Computed values

Q: What does r²SCAN+rVV10 give for monoclinic cobalt selenide Co₃Se₄ (C2/m, monoclinic)?
A: The plasma frequency along a is 0.93 eV, the plasma frequency along b is 0.70 eV, the plasma frequency along c is 0.86 eV and the highest plasma frequency of any direction is 0.94 eV.

Q: What does r²SCAN+rVV10 give for cubic cesium indium fluoride Cs₃In₅F₁₂ (Im-3m, cubic)?
A: The plasma frequency along a is 2.54 eV, the plasma frequency along b is 2.54 eV, the plasma frequency along c is 2.54 eV and the highest plasma frequency of any direction is 2.54 eV.

Task: estimate the r2SCAN result for SrY2Te8Se2 (P-4m2).
Answer: plasma frequency along a 8.61 eV, plasma frequency along b 8.61 eV, plasma frequency along c 0.24 eV and mean plasma frequency within the layers in r2SCAN 8.61 eV

Task: estimate the r²SCAN+rVV10 result for tetragonal In₂ClF₂ (I4/mmm, tetragonal).
Answer: plasma frequency along a 2.12 eV, plasma frequency along b 2.12 eV, plasma frequency along c 3.34 eV and highest plasma frequency of any direction 3.34 eV

Task: estimate the r²SCAN+rVV10 result for trigonal GeSb₂ (P-3m1, trigonal).
Answer: plasma frequency along a 10.83 eV, plasma frequency along b 10.83 eV, plasma frequency along c 10.81 eV and highest plasma frequency of any direction 10.83 eV

Task: estimate the r²SCAN+rVV10 result for NiAs-type ScTe (P63/mmc).
Answer: plasma frequency along a 2.76 eV, plasma frequency along b 2.76 eV, plasma frequency along c 3.96 eV and highest plasma frequency of any direction 3.96 eV

Task: estimate the r2SCAN result for LiNdTe5Se (P21/m).
Answer: plasma frequency along a 5.50 eV, plasma frequency along b 5.14 eV, plasma frequency along c 0.31 eV and mean plasma frequency within the layers in r2SCAN 5.33 eV

Q: What does r²SCAN+rVV10 give for rhombohedral Po₂Te₃ (R-3m, rhombohedral)?
A: The plasma frequency along a is 9.98 eV, the plasma frequency along b is 9.98 eV, the plasma frequency along c is 8.05 eV and the highest plasma frequency of any direction is 9.98 eV.